zircon-type ZrSiO₄(101) covered by Ni(111) | r²SCAN+rVV10 with HSE06 band edges | E_c − E_F at the interface: 3.02 eV
tetragonal MgF₂(110) on top of α-Al(100) | r²SCAN+rVV10 (remark: an idealized interface; this method failed its lab check) | ion-clamped inverse interfacial capacitance C_i⁻¹: 0.7 m²/F | interface contribution to EOT (frozen ions): 0.3 Å